Calculated properties

ωB97X run on Cu3AgTiTe4 in I222 finished: calculated band gap = 5.43 eV